Simulation summary

tungsten disulphide (WS2) [No. 14], -3% [001] uniaxial strain, lateral dimensions fixed | PW91 | density of states within about 0.4 eV of the Fermi energy: 0.234 states/eV per atom
WMoTe4 [Pmn21] | r2SCAN | density of states within about 0.4 eV of the Fermi energy: 0.281 states/eV per atom
VNb2TaO8 [Cmm2], -0.5% biaxial strain in the (001) plane | PBEsol | density of states within about 0.4 eV of the Fermi energy: 0.478 states/eV per atom | spin polarization around the Fermi energy: 28.25 % | maximum spin magnetic moment on a single atom: 1.944 μ_B | E_strained − E_unstrained: 0.707 meV/atom | mean in-plane stress σ_∥ (positive = tensile): -1.718 GPa
Ta2WSi3C6 [No. 156] | r2SCAN+D3(BJ)+SOC | density of states within about 0.4 eV of the Fermi energy: 0.312 states/eV per atom
MnFe2CoNi8 [No. 99] | LDA | density of states within about 0.4 eV of the Fermi energy: 0.990 states/eV per atom | spin polarization around the Fermi energy: -27.61 % | maximum spin magnetic moment on a single atom: 3.053 μ_B
ordered Zr0.25Hf0.75Si2 [No. 38] | PBEsol | density of states within about 0.4 eV of the Fermi energy: 0.246 states/eV per atom
ZnFeNiO4 [Imma], +1% biaxial strain in the (100) plane, other dimensions held | PBE | density of states within about 0.4 eV of the Fermi energy: 0.434 states/eV per atom | maximum spin magnetic moment on a single atom: 1.333 μ_B | E_strained − E_unstrained: 2.288 meV/atom | mean in-plane stress σ_∥ (positive = tensile): 3.677 GPa
InCuO [No. 67] | PBE | density of states within about 0.4 eV of the Fermi energy: 0.141 states/eV per atom
TiReS3Se [P3m1], -3% biaxial strain in the (0001) plane, other dimensions held | LDA (remark: doubtful) | density of states within about 0.4 eV of the Fermi energy: 0.630 states/eV per atom
NbW3S8 [Pmm2], +1% biaxial strain in the (010) plane, other dimensions held | vdW-DF-C09 (remark: doubtful) | density of states within about 0.4 eV of the Fermi energy: 0.227 states/eV per atom
HfVTi2O8 [No. 65] | vdW-DF-C09 (remark: doubtful) | density of states within about 0.4 eV of the Fermi energy: 0.273 states/eV per atom | spin polarization around the Fermi energy: 90.87 %
Nb4Co7Cu [No. 10], +1.5% [001] uniaxial strain, lateral dimensions fixed | PBEsol | density of states within about 0.4 eV of the Fermi energy: 1.480 states/eV per atom | E_strained − E_unstrained: 3.395 meV/atom | uniaxial stress σ (positive in tension): 5.434 GPa
lithium vanadium disulfide (LiVS2) [No. 12] | LDA | density of states within about 0.4 eV of the Fermi energy: 0.567 states/eV per atom | maximum spin magnetic moment on a single atom: 0.876 μ_B
HfMoCN [No. 6], biaxial ε_∥ = +0.5%, (001) plane | PBEsol | density of states within about 0.4 eV of the Fermi energy: 0.350 states/eV per atom | E_strained − E_unstrained: 0.875 meV/atom | mean in-plane stress σ_∥ (positive = tensile): 2.455 GPa
manganese ditelluride (MnTe2) [No. 205], biaxial ε_∥ = -1.5%, (110) plane | LAK | density of states within about 0.4 eV of the Fermi energy: 0.485 states/eV per atom | spin polarization around the Fermi energy: 11.29 % | maximum spin magnetic moment on a single atom: 3.906 μ_B [experimental value: unstrained MnTe2 (pyrite, Pa-3): ordered moment 5 μB (for Mn)]
Nb2WMoS8 [No. 187], under uniaxial strain of +1% in the [11-20] direction | LDA (remark: doubtful) | density of states within about 0.4 eV of the Fermi energy: 0.362 states/eV per atom
Y2C3 [I-43d] | LDA | density of states within about 0.4 eV of the Fermi energy: 0.349 states/eV per atom
Zr3NbMo2N6 [Cm] | LDA | density of states within about 0.4 eV of the Fermi energy: 0.269 states/eV per atom
Ba2LaCu2NbO8 [No. 123] | r2SCAN (remark: doubtful) | density of states within about 0.4 eV of the Fermi energy: 0.135 states/eV per atom
MgTi2O4 [Fd-3m], -2.4% biaxial strain in the (001) plane, other dimensions held | PBE | density of states within about 0.4 eV of the Fermi energy: 0.544 states/eV per atom | E_strained − E_unstrained: 14.44 meV/atom | mean in-plane stress σ_∥ (positive = tensile): -9.467 GPa
In2NAs [No. 6] | LDA | density of states within about 0.4 eV of the Fermi energy: 0.129 states/eV per atom
NbSiC2 [No. 156], biaxial ε_∥ = +2%, (0001) plane | PBEsol (remark: doubtful: the average over energy may be far from the value at the Fermi level itself, and can even change the other way) | density of states within about 0.4 eV of the Fermi energy: 0.314 states/eV per atom
YSc2N3 [No. 12], under uniaxial strain of +1.5% in the [010] direction | PBE | density of states within about 0.4 eV of the Fermi energy: 0.038 states/eV per atom
La2Ru3Fe3Si4 [No. 10], under uniaxial strain of -1% in the [010] direction | PBEsol | density of states within about 0.4 eV of the Fermi energy: 0.847 states/eV per atom | spin polarization around the Fermi energy: -41.92 % | maximum spin magnetic moment on a single atom: 1.361 μ_B | uniaxial stress σ (positive in tension): -1.601 GPa
iron (Fe) [No. 139] | SCAN | density of states within about 0.4 eV of the Fermi energy: 1.060 states/eV per atom | maximum spin magnetic moment on a single atom: 2.181 μ_B [experimental value: Fe (fcc, Fm-3m): ordered moment 0.7 μB (for Fe, metastable fcc phase)]
rhombohedral Bi [R-3m] | LDA (remark: doubtful) | density of states within about 0.4 eV of the Fermi energy: 0.168 states/eV per atom
NbW3Se8 [No. 25] | r2SCAN+D3(BJ) | density of states within about 0.4 eV of the Fermi energy: 0.236 states/eV per atom
ordered Ta0.5Nb0.5C [No. 12] | LDA | density of states within about 0.4 eV of the Fermi energy: 0.351 states/eV per atom
NbTiSi4 [C2/m], +1.5% biaxial strain in the (001) plane, other dimensions held | r2SCAN | density of states within about 0.4 eV of the Fermi energy: 0.391 states/eV per atom | E_strained − E_unstrained: 5.947 meV/atom | mean in-plane stress σ_∥ (positive = tensile): 4.420 GPa
Zr4GeAs7 [No. 6] | r2SCAN | density of states within about 0.4 eV of the Fermi energy: 0.205 states/eV per atom
IrNi [No. 166] | PBE | density of states within about 0.4 eV of the Fermi energy: 1.460 states/eV per atom
CoNi2Al3 [P2/m] | PBE | density of states within about 0.4 eV of the Fermi energy: 0.585 states/eV per atom | energy difference ΔE with respect to the P21/m ordered configuration: 2.229 meV/atom